{"compound": "LuScNb2Si2 (lutetium scandium niobium silicide)", "space_group": "No. 99", "method": "PET-MAD-S 1.6 (machine-learned potential)", "mixing enthalpy with respect to P4/nmm ScNbSi and P4/nmm LuNbSi [meV/atom]": 4.449}